Calculations on Ta4Se3S5 [#160] with r2SCAN+D3(BJ) yield a density of 7.461 g/cm³, a mean distance to the nearest neighbour of 2.493 Å, a lattice constant a of 6.809 Å and a lattice constant c of 18.64 Å.

With PBEsol, we obtain for Nb5Re2 [#166] a volume of 16.5 Å³ per atom.

Calculations on C20H20AsF6O4S12 [#2] (under an applied pressure of 1 GPa) with OFR2 yield a density of states within about 0.4 eV of the Fermi level of 0.070 states/eV per atom.

With r2SCAN, we obtain for Sr2HfPtO6 [Fm-3m] a median energy of the optical transitions of 7.490 eV.

With MN15, we obtain for MgBeSi2As4 [#82] (biaxially strained by -1% in the (001) plane) a computed band gap of 2.99 eV.

With r2SCAN, we obtain for K2Al2S3Te [#5] a computed smallest direct gap of 3.863 eV.

Calculations on SrFe2Se6 [P-31m] (at 0.5 GPa) with LDA yield a computed band gap of 0.00 eV.

With M11-L, we obtain for Pd2Se [P63/mmc] a computed band gap of 0.00 eV. Experimentally, Pd2Se (phase not stated) has a band gap of 0 eV (a metal, no gap).

Calculations on BaV3O8 [C2/m] with r2SCAN yield a lattice constant a of 8.742 Å, a lattice constant b of 5.521 Å, a lattice constant c of 7.538 Å, a density of 3.824 g/cm³, a mean distance to the nearest neighbour of 1.808 Å and a β of the conventional cell of 93.45 °.

With r2SCAN, we obtain for NaLuRhSb [P-42m] a formation energy of -0.50 eV per atom.

Calculations on Ta4Pt5Pd [P4/mmm] with PET-MAD-S 1.6 (machine-learned potential) yield a shear modulus (Hill average) of 99.18 GPa, a Young's modulus (Hill average) of 258.7 GPa, an elastic constant C11 of 381.3 GPa, an elastic constant C12 of 105.9 GPa, an elastic constant C13 of 161.6 GPa and an elastic constant C33 of 365.4 GPa.

With vdW-DF2, we obtain for beta-Al2TiO5 (-1% axial strain in the [001] direction) a mean electron effective mass of 2.60 electron masses.

Calculations on C5H13Cl3N2Cd [P21] (on the lattice of C5H13Cl3N2Zn) with HSE06+D3 yield a computed band gap of 5.92 eV.

Calculations on Sr2Mn3Sb2O2 [#139] ((100)-layered antiferromagnetic order) with HSE06 yield a net magnetic moment of 0.00 μB per atom.

Calculations on TiSn3S7Se [#160] with B1WC yield a computed band gap of 1.32 eV.

With r2SCAN, we obtain for NiAgPd2Au2 [P3m1] (remark: doubtful) a spin polarisation near the Fermi level of -58.07 %.

Calculations on Cu8SnGe [P422] (-0.5% uniaxial strain along [110]) with PBEsol+SOC yield a volume of 13.8 Å³ per atom.

With r2SCAN, we obtain for CdAuF5 [#2] a formation energy of -1.73 eV per atom.

Calculations on Cd3Hg2ZnSe6 [#156] with MACE-MPA-0 (machine-learned potential) yield a shear modulus (Hill average) of 13.56 GPa, a Young's modulus (Hill average) of 36.65 GPa, an elastic constant C11 of 58.57 GPa, an elastic constant C12 of 34.41 GPa, an elastic constant C13 of 27.09 GPa and an elastic constant C33 of 75.63 GPa.

Calculations on MnPt7Si2 [I4/mmm] with WC yield a computed band gap of 0.00 eV.

With PET-MAD-S 1.6 (machine-learned potential), we obtain for Li2InICl2 [I-42m] (remark: without LO-TO splitting) a highest zone-center phonon frequency of 392 cm⁻¹.

With WC, we obtain for La2NiCu [#38] (+2.25% shear deformation between [100] and [001]) a density of states within about 0.2 eV of the Fermi level of 0.971 states/eV per atom, a mean Fermi velocity of 2.837 10⁵ m/s, an energy relative to the unstrained cell of 0.429 meV/atom and a shear stress of 0.384 GPa.

Calculations on MoAl5 [#150] with r2SCAN+rVV10 yield a density of states within about 0.4 eV of the Fermi level of 0.216 states/eV per atom.

Calculations on C4H10S [#1] with LDA yield a hole mass (harmonic mean over directions) of 3.591 m_e.